- GeNTi₂ [R3̄m, #166]: DFT (PBEsol) atomic volume 12.7 Å^3/atom
- SnTiZr [I4/mmm, #139]: r2SCAN meta-GGA (remark: doubtful) atomic volume 21.1 Å^3/atom